cubic GaAs, substitutional C impurity at the Ga site, q = -1 by DFT-PBEsol (remark: from a small supercell, whose images affect the defect strongly) => d_C–As (4 nearest As) 2.14 Å
2H-AlN, Li–B complex (Li_{Al}–B_{Al}), lowest formation energy configuration for each q by DFT-r2SCAN (remark: not checked against measurements) => charge-state -1 relaxation volume, Fermi level pinned to the valence band edge -6.1 Å^3, defect relaxation volume in charge state -1 at EF = E_CBM -12.8 Å^3, biaxial strain coefficient of the formation energy ((001) plane, tensile strain positive) in charge state -1, Fermi energy at the valence-band maximum 0 meV/%, lowest slope of formation energy vs. tensile strain among defect orientations, uniaxial stress along [100], charge -1, Fermi level at the valence band maximum -21 meV/%, max ∂E_form/∂ε for [100] uniaxial stress, tension positive, maximum taken over orientations, charge state q = -1, εF = VBM 16 meV/%
Ga-Zn-O in the amorphous phase (Ga:Zn at. ratio 1:1), O atom (neighbours Ga at 1.86 Å (which has 4 O), Ga at 1.88 Å (3 O), Zn at 1.96 Å (4 O); 3.07 Å from the defect) at an O vacancy (charge +1; the missing O was bonded to 2 Ga and 1 Zn; nearest metals Ga at 1.8 Å, Zn at 2.5 Å, Ga at 2.7 Å, Zn at 3.6 Å and Ga at 3.7 Å) by DFT-r2SCAN (remark: not checked against measurements; a learned potential made the glass; this form is never the stable one in HSE06) => isotropic ¹⁷O hyperfine constant a_iso -70.0 MHz, principal ¹⁷O HFCC (smallest in magnitude) -58.7 MHz, intermediate-magnitude ¹⁷O A-tensor principal component -59.1 MHz, principal ¹⁷O HFCC (largest in magnitude) -92.1 MHz
isolated neutral F–Ti atom pair, lowest electronic state found, head-on collision, vs. center-of-mass energy by scalar-relativistic PBE0 (remark: not checked against measurements) => closest-approach distance at 1000 eV 0.3796 Å, closest-approach distance at 3000 eV 0.2337 Å
glassy HfF4, ligand transfer F* + AlCl(CH3)2 → Cl* + AlF(CH3)2, which hands Cl to a top Hf atom (originally bonded to 6 F), in-plane supercell area: 1.39 nm2 by r2SCAN+rVV10 (remark: this method missed its lab check on barriers; a barrierless path may exist; a lower path may exist; much of the barrier may be the way back from a partly reacted state; one site of one small amorphous model) => TS energy relative to separated reactants -0.85 eV, reverse barrier from the adsorbed products 0.71 eV
orthorhombic ZrSi (zirconium silicide) in Cmcm, Zr-site vacancy by RPBE + transition-state theory with r2SCAN vibrations (remark: the same calculation in r2SCAN missed its lab check on diffusion in compounds; a lower path may exist) => log10(D_defect,a / cm² s⁻¹) at 300 °C -28.9
fcc Cu(100) with 4.9 N atoms per nm², deposited at random and annealed, mean of 2 samples, 102 Å² surface cell by PBEsol + Boltzmann transport (remark: the same calculation in r2SCAN missed its lab check; some of the deposited atoms didn't stay) => degree of diffuse electron scattering, 1 - p (0 when purely specular) 0.654, dρ/d(1/t) per surface in the thick-film limit 7.51 μΩ cm nm
sinoite (Si2N2O), vacancy–N complex (V_{O}–N_{O}), charge 0, spin 1/2, about Cs symmetry, nucleus: Si with 3 N at 1.75 to 1.77 Å, 3.02 Å from the atom with the most spin, mean of 2 alike by DFT-HSE06 (remark: the isotropic part lacks core polarization) => ²⁹Si isotropic hyperfine coupling constant 2.42 MHz, axial spin-dipolar term b of the ²⁹Si A-tensor (A∥ = a_iso + 2b) -0.50 MHz
the reaction Ir(EtCp)(cod)* → Ir(cyclo[C(CHCH3)CHCHCHCH])(cod)* + H* on Ir(111), cod: 1,5-cyclooctadiene by RPBE//rev-vdW-DF2 (remark: this method puts whole depositions too far uphill) => reaction energy with each species adsorbed separately -1.21 eV
H-covered GaN(0001)-(2×2) surface with N adatoms, neutral Be atom on Ga's site, 1.05 nm² simulation cell by r2SCAN+rVV10 (remark: includes a rearrangement of the surface; the polar slab has an unscreened field) => Bader charge of the Be atom (in the top atomic layer (a site that bears an adatom)) 1.73 e, Bader charge of the Be atom (in the third atomic layer) 1.73 e
amorphous phase of In-Ga-Zn-O with 5:1:3 cation stoichiometry, Zn atom (bonded to 4 O; 3.13 Å from the defect) at interstitial H (charge +1; as a hydroxyl; nearest metals Ga at 2.4 Å, Zn at 2.5 Å, Zn at 2.6 Å, Zn at 3.1 Å and Ga at 3.2 Å) by DFT-r2SCAN (remark: not checked against measurements; a learned potential made the glass; includes a lasting rearrangement of the glass; without the cell's charged background, about 0.2 eV higher per unit of positive charge; with the core hole its sign may differ) => initial-state Zn 1s core-level shift (CLS) from the mean Zn binding energy in the defect-free film 0.46 eV, initial-state Zn 1s core-level shift (CLS) from the same atom's binding energy in the pristine structure -0.10 eV
alpha-Al2O3 in R-3c, N–Ga complex (N_{O}–Ga_{Al}), charge -1, atom: Ga with 1 N at 1.83 Å and 5 O at 1.92 to 2.13 Å, part of the defect by PBEsol ΔSCF on r2SCAN geometries (remark: such values missed their lab check, which had only other elements) => Ga 2p core-level binding energy shift relative to substitutional Ga on the Al site in charge state 0 -1.01 eV
a 5-atom Sn cluster on α-cristobalite SiO2(101) with 4.9 F per nm², lowest form found, unreacted with the surface by DFT-PBEsol (remark: the same calculation in r2SCAN+rVV10 missed its lab check) => energy gain per atom on clustering of isolated adatoms (positive if clustering is favorable) 2.57 eV, adatom detachment energy (one atom, final state an isolated adatom) 3.37 eV, energy to split into supported clusters of 3 and 2 atoms 4.47 eV
the reaction Al(CH3)3Cl* → Al(CH3)3* + Cl* on Al-terminated θ-CuAl2(001) by RPBE//rev-vdW-DF2 (remark: no saddle, as the path falls straight to the products) => E_max(proposed path) − E(adsorbed reactant) 0.54 eV
gaseous VCp, name: (cyclopentadienyl)vanadium by binary-encounter-Bethe (BEB) theory on Hartree-Fock orbitals with an ωB97M-V threshold (remark: not checked against measurements; Hartree-Fock's electronic state may differ from DFT's) => peak total electron-impact ionisation cross-section 14.8 Å², electron kinetic energy at the ionisation cross-section peak (E_peak) 68 eV
InGaZnO4 in the amorphous phase, O atom (bonded to 2 In and 2 Zn; 2.97 Å from the defect) at an O vacancy holding one H (charge -1; as H on metal; the missing O was bonded to 1 In, 1 Ga and 1 Zn; nearest metals In at 1.8 Å, Zn at 1.9 Å, Ga at 2.1 Å, In at 2.7 Å and In at 3.5 Å) by HSE06 on r2SCAN geometries (remark: such values missed their lab check; a learned potential made the glass; it may ionize in a larger cell; metals trap two of the electrons, and in HSE06 such forms are almost never as stable as charge +1) => ¹⁷O QCC (C_Q) -3.07 MHz
bare (100) face of TiN, surface N atom (bonded to 5 Ti, and to Al of the adsorbate; 0.2 Å above the adsorbate-free surface's top heavy atom) beside intact adsorbed AlCl3, at a coverage of 0.86/nm² by r2SCAN+rVV10 => minimum N–Ti bond length 2.22 Å, largest bond length d(N–Ti) 2.25 Å, N–Al bond length to the adsorbate 1.86 Å
amorphous phase of In-Ga-Zn-O with 4:2:3 cation stoichiometry, O atom (bonded to 4 In; 3.14 Å from the defect) at an O vacancy (charge 0; the missing O was bonded to 1 In, 1 Ga and 1 Zn; nearest metals In at 1.4 Å, Zn at 1.9 Å, Zn at 2.7 Å, Ga at 3.1 Å and In at 3.4 Å) by LAK on r2SCAN geometries (remark: such values missed their lab check; a learned potential made the glass) => ¹⁷O QCC (C_Q) 1.53 MHz
bare platinum(111), reaction Hf(NMe2)4 → Hf(NMe2)3* + NMe2* (Hf(NMe2)4 = tetrakis(dimethylamido)hafnium) at a full inhibitor layer of 3-hexyne (bound by hexyne → C6H9* + ½ H2; 3.0 per nm²), 1.67 nm² supercell, gas pressure 10 Pa by transition-state theory on rev-vdW-DF2//r2SCAN+rVV10 (remark: not checked against measurements; from a constrained structure, not a true saddle; the final products' energy is unknown; with estimated vibrations) => log₁₀ of the net reaction rate per surface site (s⁻¹) at 150 °C, side reactions ignored -55.5, log₁₀ of the net reaction rate per surface site (s⁻¹) at 250 °C, side reactions ignored -46.3, log₁₀ of the net reaction rate per surface site (s⁻¹) at 350 °C, side reactions ignored -40.1
gas-phase dissociation TeH(NHMe) → Te(NHMe) + H by PBE0-D3(BJ)//ωB97X-D3(BJ) (remark: not checked against measurements) => bond cleavage energy at 0 K 2.46 eV
fourth transition state in the aqueous cleavage of the Si-N bond of SiH(NH2)2-NHSiH3 (a cluster model of hydrogen-rich nitride or polysilazane) by water, 3 further explicit waters, in pure water, associative path; at this point: Si-N breaks by ωB97M-V/SMD//B3LYP-D4 => central Si atomic charge (IAO) 1.56 e, IAO charge on the leaving N -1.03 e
O-deficient site (V_O) with added H close to the a-SiO2/a-InGaZnO4 interface, depth in a-InGaZnO4 = 6.4 Å, relative to interface 1 by DFT-HSE06 (remark: one site in one model; the passivant doesn't stay bonded at the defect) => integrated spin density in charge state +3 0.00 Bohr magnetons, d(H–O), shortest bond of the H atom, q = +3 1.006 Å, partial charge of the hydrogen atom from intrinsic atomic orbitals, charge state +3 0.35 e
amorphous phase of In-Ga-Zn-O with 2:1:1 cation stoichiometry, O atom (bonded to 1 In, 1 Ga and 2 Zn; 3.04 Å from the defect) at interstitial H (charge -1; as H on metal; nearest metals In at 1.7 Å, In at 2.1 Å, Zn at 2.5 Å, In at 3.2 Å and In at 3.4 Å) by DFT-r2SCAN (remark: not checked against measurements; a learned potential made the glass; usually not the lowest form at this charge; includes a lasting rearrangement of the glass; without the cell's charged background, about 0.2 eV higher per unit of positive charge; with the core hole its sign may differ) => initial-state O 1s core-level shift (CLS) from the mean O binding energy in the defect-free film 0.08 eV, initial-state O 1s core-level shift (CLS) from the same atom's binding energy in the pristine structure 0.03 eV
bare Si(100), with buckled dimers (p(2×2)), Si atom (in C3H9Si; bonded to 3 C, and to Si of the surface) of reacted SiMe3F (split into C3H9Si (on Si) and F (on Si)), coverage 0.85 per nm² by r2SCAN ΔSCF on r2SCAN+rVV10 geometries (remark: not checked against measurements; other products may be lower) => core-level Si 2p3/2 binding-energy shift (relative to Si bonded to F and 3 C in gaseous SiMe3F) -2.23 eV, initial-state part of the Si 2p3/2 shift (relative to Si bonded to F and 3 C in gaseous SiMe3F) 0.16 eV, final-state (screening) part of the Si 2p3/2 shift (relative to Si bonded to F and 3 C in gaseous SiMe3F) -2.39 eV